Relaxed structures from a DFT study of a regular Al-O bond near the interface of Al2O3 on Ge(001)

They can include metastable forms and reference structures, such as a clean host or a free molecule. Learned potentials proposed many of the starting structures, and made any amorphous part.

A reaction's end (Al52Ge96H6O91), relaxed in r2SCAN:
245
Lattice="11.3521 0 0 0 11.3521 0 0.9681 0.4424 29.8057" pbc="T T T"
O 8.515 8.781 0.087
Ge 5.011 10.602 0.405
Ge 2.07 1.969 0.507
Ge 4.406 4.241 0.48
Ge 7.489 1.432 0.697
Ge 10.58 4.899 0.697
Ge 1.066 6.549 0.809
Ge 7.455 7.471 0.834
Ge 9.88 9.732 0.88
Ge 3.348 0.337 1.885
Ge 5.976 2.948 1.908
Ge 0.276 3.045 1.873
Ge 3.066 5.744 1.942
Ge 5.806 8.82 1.952
Ge 8.84 5.869 2.08
Ge 0.231 8.48 2.067
Ge 8.758 0.068 2.199
Ge 1.739 10.142 3.198
Ge 7.324 4.433 3.348
Ge 4.441 7.277 3.302
Ge 10.266 1.578 3.361
Ge 1.732 4.312 3.436
Ge 4.624 1.616 3.488
Ge 7.303 10.009 3.53
Ge 10.168 7.243 3.607
Ge 0.338 0.155 4.745
Ge 5.904 5.878 4.74
Ge 3.057 8.699 4.735
Ge 8.778 2.994 4.754
Ge 0.291 5.754 4.848
Ge 5.957 0.145 4.895
Ge 3.132 2.958 4.88
Ge 8.741 8.655 4.952
Ge 7.39 1.589 6.244
Ge 10.183 4.374 6.229
Ge 4.524 4.459 6.211
Ge 1.668 7.263 6.206
Ge 4.483 10.067 6.216
Ge 10.221 10.128 6.213
Ge 1.7 1.534 6.255
Ge 7.304 7.208 6.27
Ge 5.939 3.027 7.617
Ge 11.592 2.958 7.638
Ge 3.091 5.848 7.631
Ge 8.756 5.791 7.636
Ge 5.896 8.659 7.642
Ge 11.59 8.666 7.625
Ge 3.097 0.114 7.658
Ge 8.807 0.172 7.654
Ge 4.512 1.59 9.022
Ge 1.653 4.409 9.039
Ge 10.151 7.24 9.042
Ge 1.652 10.071 9.047
Ge 7.343 10.084 9.032
Ge 10.197 1.574 9.094
Ge 7.362 4.391 9.07
Ge 4.49 7.254 9.06
Ge 5.957 0.203 10.429
Ge 5.937 5.838 10.431
Ge 3.046 8.652 10.448
Ge 3.037 2.944 10.454
Ge 8.753 2.967 10.499
Ge 11.564 5.816 10.459
Ge 8.743 8.661 10.472
Ge 11.622 11.501 10.474
Ge 4.504 4.388 11.764
Ge 4.452 10.158 11.753
Ge 7.378 1.536 11.947
Ge 10.189 4.359 11.905
Ge 7.313 7.236 11.9
Ge 1.605 7.266 11.871
Ge 10.173 10.113 11.853
Ge 1.631 1.543 11.97
Ge 3.069 5.783 13.138
Ge 5.849 8.792 13.147
Ge 5.866 2.992 13.227
Ge 8.756 5.77 13.29
Ge 11.574 8.754 13.3
Ge 3.075 11.427 13.341
Ge 11.492 2.889 13.423
Ge 8.887 11.515 13.382
Ge 4.33 7.399 14.438
Ge 1.732 4.354 14.604
Ge 10.146 7.291 14.632
Ge 7.268 10.138 14.605
Ge 4.564 1.492 14.684
Ge 7.317 4.319 14.686
Ge 1.567 10.153 14.878
Ge 10.03 1.642 15.104
Ge 5.846 6.002 15.591
Ge 11.724 5.912 15.839
Ge 6.37 0.558 15.995
Ge 2.962 2.754 16.031
Ge 8.505 8.564 15.954
Ge 2.743 8.367 16.094
O 7.337 7.069 16.347
Ge 7.872 2.557 16.38
Ge 11.823 0.41 16.513
O 4.677 5.533 16.782
O 1.474 7.077 16.814
O 1.633 1.853 16.996
H 11.02 5.217 17.019
H 7.546 6.523 17.151
O 3.659 9.08 17.365
O 9.085 9.337 17.377
H 5.85 11.509 17.369
O 6.337 3.23 17.53
O 3.453 3.337 17.639
O 8.703 2.436 18.004
Al 5.018 4.353 18.036
O 11.709 10.937 18.035
O 6.508 8.975 18.317
O 6.7 5.751 18.434
Al 1.85 3.086 18.579
Al 1.078 6.736 18.612
Al 4.771 9.124 18.663
O 1.806 5.09 18.819
Al 7.051 2.415 19.015
O 11.447 3.049 18.994
H 7.203 5.142 19.015
Al 8.451 9.33 19.035
Al 6.578 7.366 19.153
O 1.396 8.307 19.21
O 5.806 1.264 19.276
O 10.832 6.205 19.38
Al 11.802 9.761 19.371
Al 9.901 2.2 19.551
O 8.245 7.626 19.607
O 4.526 4.661 19.709
O 4.907 7.692 19.688
O 10.183 9.153 19.842
O 4.483 10.374 19.891
O 7.006 3.801 20.148
Al 11.218 4.551 20.078
O 7.748 10.588 20.069
O 8.234 1.74 20.22
O 2.545 2.968 20.228
Al 6.068 11.245 20.221
Al 2.838 4.847 20.321
Al 9.916 7.444 20.433
O 10.348 0.666 20.584
O 9.775 3.712 20.667
O 1.429 10.691 20.683
Al 5.68 4.415 21.128
Al 3.158 10.468 21.085
O 3.086 6.423 21.219
O 1.121 4.896 21.288
Al 8.619 11.659 21.333
Al 8.244 3.187 21.436
Al 4.555 7.494 21.418
O 5.799 6.138 21.569
Al 11.685 0.403 21.672
O 11.278 7.344 21.785
Al 2.728 2.379 21.896
O 8.879 6.956 21.92
O 3.483 0.648 22.028
Al 1.481 6.496 21.989
O 3.539 8.99 22.038
O 6.255 11.447 22.002
O 4.556 3.391 22.06
O 6.297 8.458 22.156
O 0.996 1.871 22.348
Al 7.17 6.917 22.359
O 8.667 1.73 22.507
O 7.353 4.288 22.503
O 8.546 10.343 22.69
Al 4.928 0.576 23.086
Al 10.14 7.091 23.132
Al 6.798 9.864 23.117
O 11.31 10.867 23.176
O 2.593 3.231 23.523
O 1.764 6.627 23.656
Al 4.313 3.484 23.818
Al 3.868 9.075 23.796
O 5.133 10.365 23.912
O 7.389 6.452 24.048
Al 9.783 10.26 24.008
Al 0.909 2.675 24.077
Al 8.837 1.861 24.21
Al 7.149 4.582 24.209
O 10.056 8.461 24.221
O 4.862 1.845 24.298
O 10.416 5.776 24.313
O 4.466 7.569 24.323
O 10.293 2.878 24.433
O 5.319 4.778 24.559
Al 1.067 10.906 24.589
O 7.378 2.749 24.689
O 2.602 10.005 24.669
Al 0.806 5.888 24.803
O 7.179 9.151 24.86
O 9.039 11.616 24.993
O 1.33 1.222 25.087
O 0.889 4.198 25.224
Al 9.952 4.365 25.436
Al 4.936 6.355 25.437
Al 7.669 7.506 25.422
O 11.23 10.08 25.619
O 8.182 4.707 25.77
Al 10.754 8.258 25.987
Al 5.185 1.498 26.053
O 6.591 0.413 26.202
O 12.051 6.974 26.196
Al 6.447 10.009 26.291
O 3.749 0.573 26.446
Al 7.311 3.241 26.432
Al 3.277 10.141 26.389
O 6.348 6.925 26.497
O 9.075 7.663 26.452
O 2.795 3.071 26.656
O 3.811 5.872 26.717
Al 8.415 11.718 26.748
Al 2.154 1.422 26.787
O 5.618 3.02 26.857
Al 0.96 3.81 27.001
O 2.817 8.484 26.965
O 4.915 9.61 26.986
O 8.482 2.159 27.088
O 10.489 4.023 27.09
Al 2.196 6.808 27.29
O 7.942 9.994 27.342
O 1.731 10.948 27.253
O 11.98 2.146 27.549
Al 11.292 10.585 27.458
Al 3.562 4.306 27.581
O 10.014 11.756 27.58
O 10.745 8.92 27.699
Al 10.172 2.271 27.825
O 1.847 5.059 27.883
Al 9.005 8.7 27.977
Al 6.409 6.839 28.297
Al 3.905 8.61 28.458
H 5.538 10.579 28.849
O 6.254 5.194 28.873
O 8.011 7.478 28.909
O 2.675 1.342 28.977
O 2.56 7.335 28.983
Al 2.158 11.033 29.021
H 10.97 5.095 29.122
O 5.265 7.789 29.114
O 11.788 10.829 29.33
O 3.994 3.756 29.365
O 9.693 2.586 29.513
O 3.314 9.908 29.486
O 7.324 0.769 29.668

A reaction's end (Al52Ge96H6O91), relaxed in HSE06:
245
Lattice="11.3521 0 0 0 11.3521 0 0.9681 0.4424 29.8057" pbc="T T T"
O 8.53 8.744 0.081
Ge 5.006 10.565 0.443
Ge 2.053 1.96 0.532
Ge 4.384 4.237 0.488
Ge 7.461 1.429 0.676
Ge 10.597 4.886 0.747
Ge 1.074 6.554 0.814
Ge 7.465 7.453 0.821
Ge 9.875 9.711 0.866
Ge 3.345 0.321 1.903
Ge 5.968 2.942 1.919
Ge 0.305 3.046 1.936
Ge 3.074 5.751 1.962
Ge 5.839 8.803 1.988
Ge 8.844 5.864 2.105
Ge 0.236 8.484 2.076
Ge 8.776 0.08 2.176
Ge 1.752 10.131 3.226
Ge 4.469 7.264 3.339
Ge 10.283 1.564 3.391
Ge 7.334 4.417 3.371
Ge 4.632 1.605 3.506
Ge 1.762 4.322 3.476
Ge 7.341 10.018 3.54
Ge 10.185 7.241 3.626
Ge 0.36 0.144 4.783
Ge 8.798 2.985 4.784
Ge 5.933 5.863 4.785
Ge 3.083 8.694 4.767
Ge 5.984 0.142 4.912
Ge 3.162 2.957 4.913
Ge 0.314 5.759 4.877
Ge 8.771 8.663 4.976
Ge 1.698 7.256 6.245
Ge 4.519 10.064 6.246
Ge 1.731 1.531 6.291
Ge 7.417 1.575 6.279
Ge 4.561 4.438 6.264
Ge 10.214 4.37 6.258
Ge 7.341 7.214 6.307
Ge 10.253 10.117 6.26
Ge 3.142 0.113 7.697
Ge 8.838 0.165 7.698
Ge 0.278 2.963 7.676
Ge 5.976 3.001 7.675
Ge 3.129 5.844 7.671
Ge 8.804 5.796 7.676
Ge 0.275 8.656 7.675
Ge 5.932 8.666 7.687
Ge 4.561 1.556 9.103
Ge 10.237 1.573 9.13
Ge 1.702 4.405 9.088
Ge 7.408 4.388 9.1
Ge 10.204 7.229 9.111
Ge 4.53 7.252 9.103
Ge 1.702 10.063 9.085
Ge 7.384 10.082 9.096
Ge 6.007 0.171 10.544
Ge 3.089 2.943 10.508
Ge 8.802 2.976 10.536
Ge 5.988 5.834 10.462
Ge 11.643 5.819 10.538
Ge 3.091 8.65 10.504
Ge 8.781 8.65 10.534
Ge 11.674 11.497 10.498
Ge 4.56 4.401 11.811
Ge 4.51 10.083 11.872
Ge 10.227 10.121 11.883
Ge 1.684 1.527 12.003
Ge 7.431 1.58 12.015
Ge 10.25 4.353 11.953
Ge 7.348 7.214 11.962
Ge 1.682 7.28 11.974
Ge 3.168 5.784 13.236
Ge 5.933 3.064 13.31
Ge 8.825 5.777 13.335
Ge 5.864 8.668 13.305
Ge 11.609 8.772 13.365
Ge 3.141 11.44 13.387
Ge 8.955 11.537 13.403
Ge 11.547 2.866 13.457
Ge 1.8 4.32 14.623
Ge 7.353 10.119 14.573
Ge 4.646 1.508 14.715
Ge 4.473 7.189 14.744
Ge 10.171 7.312 14.705
Ge 7.458 4.321 14.796
Ge 1.653 10.154 14.915
Ge 10.126 1.627 15.157
Ge 11.784 5.902 15.825
Ge 6.456 0.518 15.961
Ge 6.263 6.06 15.995
Ge 8.527 8.614 16.024
Ge 3.094 2.796 16.094
Ge 2.798 8.361 16.148
Ge 7.939 2.481 16.394
Ge 0.577 0.431 16.558
O 7.331 7.37 16.642
O 1.521 7.068 16.819
H 11.106 5.198 17.011
O 1.765 1.905 17.075
H 5.942 11.482 17.334
O 6.366 3.107 17.393
O 9.079 9.509 17.385
O 3.602 9.121 17.461
O 3.568 3.546 17.637
O 5.762 5.849 17.712
O 8.642 5.052 17.791
O 8.673 2.195 18.069
O 11.722 10.983 18.07
H 9.307 5.619 18.205
O 6.476 9.2 18.262
Al 5.244 4.215 18.378
H 8.07 4.782 18.523
Al 6.596 7.375 18.522
Al 1.841 3.13 18.567
Al 0.997 6.75 18.575
Al 4.774 9.183 18.703
O 1.677 5.08 18.814
Al 7.029 2.361 18.991
O 11.409 3.042 18.975
Al 8.338 9.381 18.994
O 1.251 8.311 19.194
O 5.75 1.259 19.263
O 10.735 6.199 19.317
O 8.142 7.579 19.38
Al 11.698 9.778 19.376
Al 9.855 2.202 19.527
O 5.053 7.671 19.564
O 6.639 3.96 19.703
O 4.375 4.744 19.822
O 10.062 9.168 19.833
O 4.442 10.382 19.948
Al 11.212 4.557 20.024
O 7.715 10.659 20.07
O 2.487 3.001 20.223
Al 6.021 11.264 20.237
Al 2.716 4.909 20.328
Al 9.791 7.454 20.339
O 8.094 1.883 20.373
O 10.263 0.695 20.557
O 9.765 3.729 20.664
O 1.354 10.687 20.697
Al 5.64 4.414 21.123
O 2.963 6.555 21.08
Al 3.087 10.462 21.104
O 1.06 4.958 21.274
Al 4.532 7.486 21.258
Al 8.551 11.66 21.361
Al 8.424 3.106 21.62
Al 11.618 0.436 21.655
O 5.664 6.115 21.679
O 11.163 7.363 21.708
O 8.775 6.983 21.817
Al 2.727 2.376 21.87
Al 1.397 6.603 21.914
O 3.443 0.639 22.026
O 3.505 8.972 22.012
O 6.254 11.49 22.013
O 4.582 3.29 22.055
O 6.234 8.498 22.114
O 0.972 1.887 22.324
O 7.273 4.21 22.326
Al 7.072 6.971 22.281
O 8.837 1.661 22.584
O 8.498 10.327 22.681
Al 4.896 0.575 23.074
Al 10.042 7.093 23.054
Al 6.754 9.858 23.11
O 11.275 10.881 23.157
O 2.588 3.238 23.489
O 1.697 6.699 23.577
Al 4.31 3.443 23.8
Al 3.847 9.044 23.768
O 7.392 6.429 23.948
O 5.101 10.355 23.88
Al 0.907 2.684 24.048
Al 9.762 10.238 23.966
Al 7.112 4.576 24.088
O 10.382 5.775 24.227
O 10.011 8.446 24.173
O 4.829 1.812 24.314
Al 8.875 1.825 24.298
O 10.303 2.887 24.425
O 4.424 7.573 24.394
O 7.376 2.754 24.547
O 5.307 4.758 24.522
O 2.584 10.006 24.643
Al 1.046 10.904 24.564
Al 12.126 5.917 24.722
O 7.131 9.101 24.834
O 9.033 11.55 24.989
O 1.322 1.226 25.051
O 0.882 4.232 25.176
Al 9.933 4.388 25.385
Al 4.897 6.321 25.444
Al 7.635 7.452 25.372
O 11.216 10.057 25.584
O 8.156 4.697 25.658
Al 10.715 8.248 25.935
Al 5.176 1.454 26.057
O 12.019 6.977 26.135
O 6.58 11.715 26.171
Al 7.308 3.22 26.302
Al 6.413 9.961 26.265
O 9.041 7.627 26.402
Al 3.241 10.141 26.366
O 3.716 0.576 26.465
O 6.337 6.866 26.472
O 2.753 3.091 26.683
O 3.763 5.866 26.726
Al 8.397 11.655 26.717
Al 2.115 1.434 26.758
O 5.677 2.952 26.815
O 8.529 2.128 26.86
Al 0.903 3.83 26.953
O 10.447 4.049 27.039
O 2.754 8.503 26.968
O 4.873 9.598 26.954
O 1.686 10.968 27.223
Al 2.138 6.833 27.271
O 7.909 9.948 27.316
Al 11.257 10.561 27.434
O 11.924 2.158 27.478
Al 3.432 4.354 27.633
O 10.7 8.896 27.648
O 9.974 11.728 27.579
Al 10.132 2.263 27.752
O 1.754 5.09 27.865
Al 8.973 8.653 27.933
Al 6.386 6.82 28.281
Al 3.876 8.612 28.433
O 6.231 5.194 28.894
O 7.995 7.459 28.902
H 5.537 10.511 28.898
O 2.579 1.359 29.014
O 2.544 7.319 28.976
Al 2.127 11.036 28.99
O 5.243 7.79 29.064
H 10.982 5.04 29.183
O 11.766 10.774 29.296
O 9.568 2.594 29.402
O 3.941 3.773 29.38
O 3.29 9.919 29.449
O 7.29 0.749 29.697

A reaction's end (Al52Ge96H6O91), relaxed in HSE06:
245
Lattice="11.3521 0 0 0 11.3521 0 0.9681 0.4424 29.8057" pbc="T T T"
O 8.514 8.785 0.087
Ge 5.002 10.596 0.427
Ge 2.066 1.98 0.515
Ge 4.395 4.254 0.483
Ge 7.47 1.44 0.693
Ge 10.584 4.903 0.716
Ge 1.064 6.562 0.819
Ge 7.456 7.48 0.82
Ge 9.872 9.736 0.873
Ge 3.337 0.337 1.893
Ge 5.964 2.954 1.91
Ge 0.284 3.052 1.893
Ge 3.063 5.751 1.953
Ge 5.813 8.819 1.965
Ge 8.832 5.875 2.08
Ge 0.223 8.49 2.072
Ge 8.756 0.079 2.192
Ge 1.735 10.144 3.205
Ge 7.319 4.434 3.349
Ge 4.444 7.279 3.311
Ge 10.267 1.579 3.366
Ge 1.734 4.319 3.45
Ge 4.618 1.619 3.493
Ge 7.309 10.015 3.533
Ge 10.162 7.245 3.611
Ge 5.902 5.875 4.745
Ge 3.055 8.699 4.74
Ge 0.335 0.153 4.751
Ge 8.775 2.994 4.754
Ge 5.955 0.146 4.898
Ge 3.131 2.959 4.89
Ge 0.287 5.757 4.854
Ge 8.739 8.657 4.959
Ge 7.39 1.587 6.248
Ge 10.181 4.37 6.232
Ge 4.526 4.456 6.219
Ge 1.668 7.262 6.212
Ge 4.484 10.064 6.22
Ge 10.222 10.126 6.22
Ge 1.697 1.53 6.262
Ge 7.301 7.206 6.274
Ge 5.938 3.021 7.623
Ge 11.589 2.953 7.643
Ge 3.09 5.844 7.636
Ge 8.753 5.785 7.64
Ge 5.891 8.654 7.648
Ge 11.588 8.661 7.633
Ge 8.805 0.166 7.659
Ge 3.096 11.46 7.663
Ge 4.512 1.581 9.027
Ge 1.654 4.401 9.043
Ge 10.149 7.231 9.045
Ge 7.344 10.074 9.037
Ge 10.196 1.565 9.101
Ge 7.361 4.382 9.077
Ge 4.488 7.246 9.07
Ge 1.653 10.064 9.055
Ge 5.956 0.19 10.432
Ge 5.937 5.829 10.439
Ge 3.034 2.932 10.458
Ge 8.749 2.953 10.507
Ge 11.563 5.807 10.46
Ge 3.039 8.64 10.46
Ge 8.741 8.647 10.477
Ge 11.623 11.491 10.481
Ge 4.504 4.373 11.767
Ge 4.453 10.145 11.758
Ge 10.193 4.345 11.904
Ge 7.316 7.223 11.911
Ge 1.594 7.253 11.884
Ge 10.178 10.095 11.857
Ge 1.632 1.532 11.979
Ge 7.376 1.516 11.954
Ge 3.061 5.764 13.136
Ge 5.867 2.975 13.229
Ge 5.848 8.778 13.155
Ge 8.767 5.752 13.292
Ge 11.565 8.737 13.323
Ge 3.078 11.413 13.346
Ge 11.487 2.876 13.427
Ge 8.886 11.488 13.382
Ge 4.333 7.367 14.431
Ge 1.723 4.342 14.609
Ge 7.277 10.111 14.615
Ge 4.565 1.48 14.69
Ge 7.331 4.296 14.678
Ge 10.131 7.274 14.661
Ge 1.585 10.129 14.885
Ge 10.042 1.602 15.096
Ge 5.864 5.979 15.579
Ge 11.742 5.917 15.861
Ge 6.388 0.552 15.987
Ge 2.942 2.729 16.028
Ge 8.453 8.498 15.992
Ge 2.779 8.351 16.1
Ge 7.913 2.536 16.357
O 7.276 7.051 16.368
Ge 11.837 0.387 16.507
O 4.687 5.464 16.738
O 1.513 7.068 16.821
O 1.622 1.833 16.987
H 11.06 5.234 17.062
H 7.311 6.588 17.282
O 3.74 9.082 17.325
O 9.024 9.24 17.424
H 5.883 11.479 17.36
O 6.356 3.23 17.52
O 3.437 3.314 17.634
O 8.729 2.442 17.982
Al 5.004 4.307 18.006
O 11.692 10.915 18.021
O 6.707 5.823 18.422
O 6.525 8.891 18.505
Al 1.866 3.102 18.596
Al 1.101 6.731 18.626
Al 4.782 9.102 18.681
O 1.843 5.096 18.864
H 7.266 5.18 18.89
Al 7.079 2.408 18.987
O 11.47 3.061 19.006
Al 8.376 9.25 19.077
O 1.403 8.311 19.199
O 5.847 1.248 19.261
O 10.863 6.198 19.405
Al 11.787 9.749 19.364
Al 6.507 7.267 19.453
Al 9.922 2.211 19.552
O 4.559 4.657 19.679
O 8.234 7.579 19.749
O 4.765 7.697 19.707
O 10.181 9.128 19.85
O 4.487 10.384 19.887
O 7.048 3.793 20.109
Al 11.255 4.553 20.101
O 7.765 10.584 20.09
O 8.265 1.74 20.198
O 2.567 2.958 20.235
Al 6.084 11.233 20.213
Al 2.899 4.823 20.362
Al 9.95 7.437 20.461
O 10.367 0.674 20.588
O 9.802 3.715 20.677
O 1.431 10.689 20.678
Al 5.749 4.451 21.078
Al 3.16 10.479 21.071
O 1.166 4.886 21.312
O 6.02 6.249 21.255
O 3.178 6.36 21.344
Al 8.642 11.663 21.314
Al 8.249 3.194 21.409
Al 4.558 7.543 21.449
Al 11.696 0.395 21.673
O 11.351 7.343 21.787
Al 2.7 2.371 21.898
O 3.481 0.662 22.018
O 4.559 3.522 22.035
Al 1.533 6.471 22.026
O 8.967 6.964 21.989
O 6.237 11.429 22.001
O 3.532 9.014 22.053
O 6.282 8.455 22.17
Al 7.255 6.958 22.324
O 0.991 1.868 22.355
O 8.658 1.744 22.486
O 7.307 4.313 22.454
O 8.546 10.354 22.69
Al 4.919 0.571 23.079
Al 6.794 9.883 23.112
Al 10.244 7.113 23.156
O 11.323 10.873 23.182
O 2.605 3.22 23.513
O 1.74 6.645 23.696
Al 4.323 3.507 23.782
Al 3.861 9.088 23.811
O 5.128 10.372 23.921
O 7.348 6.464 24.015
Al 9.791 10.272 23.997
Al 0.915 2.682 24.082
Al 8.849 1.876 24.186
Al 7.136 4.599 24.175
O 10.096 8.484 24.225
O 4.87 1.863 24.261
O 10.433 5.791 24.342
O 4.454 7.563 24.294
O 10.301 2.896 24.412
O 5.312 4.795 24.547
O 7.389 2.775 24.636
Al 1.068 10.922 24.603
O 2.602 10.021 24.681
Al 0.809 5.891 24.848
O 7.174 9.153 24.843
O 9.055 11.632 24.97
O 1.331 1.237 25.093
O 0.907 4.196 25.227
Al 9.943 4.371 25.424
Al 4.921 6.363 25.431
Al 7.652 7.505 25.403
O 11.235 10.101 25.63
O 8.175 4.722 25.733
Al 5.19 1.508 26.023
Al 10.748 8.279 25.989
O 6.597 0.423 26.157
O 12.046 6.999 26.218
Al 6.442 10.024 26.265
O 3.746 0.602 26.437
Al 7.317 3.243 26.38
O 9.058 7.682 26.43
Al 3.278 10.169 26.396
O 6.335 6.931 26.484
O 2.78 3.092 26.695
O 3.792 5.891 26.716
Al 8.419 11.726 26.712
Al 2.149 1.442 26.797
O 5.646 3.01 26.821
O 8.496 2.167 27.024
Al 0.946 3.818 27.004
O 2.817 8.51 26.975
O 4.913 9.635 26.968
O 10.48 4.035 27.073
Al 2.185 6.841 27.301
O 7.933 10.013 27.317
O 1.729 10.97 27.254
O 11.962 2.158 27.546
Al 11.283 10.601 27.458
O 10.002 0.414 27.574
Al 3.509 4.351 27.607
O 10.72 8.939 27.691
Al 10.156 2.279 27.809
O 1.817 5.09 27.882
Al 8.983 8.715 27.955
Al 6.394 6.855 28.288
Al 3.895 8.63 28.462
O 6.235 5.221 28.884
O 7.998 7.5 28.898
H 5.54 10.558 28.873
O 2.646 1.359 28.993
O 2.555 7.351 28.992
Al 2.147 11.048 29.021
H 10.979 5.085 29.141
O 5.258 7.812 29.099
O 11.78 10.824 29.323
O 3.975 3.778 29.375
O 9.643 2.595 29.483
O 3.307 9.931 29.481
O 7.296 0.775 29.699
